DFT results

At the DFT (PBEsol) level, C4H7I2NO2 in #9 shows an average first-shell bond length around the O site of 1.345 Å. At the DFT (r2SCAN) level, Pb2HgO2Cl2 in C2/m shows an average first-shell bond length around the O site of 2.057 Å.